DFT results

formula & space group & system & theory & calculated electronic band gap [eV] & measured \\
\hline
ZnSe & P63mc & -0.8% uniaxial strain along [11-20] & HISS & 2.9 & unstrained ZnSe (F-43m): band gap = 2.69 eV (bulk, UV-Vis absorption) \\
NaSrTiNbO$_{6}$ & F$\bar{4}$3m, #216 & - & DFT-HSE06 & 3.2 & - \\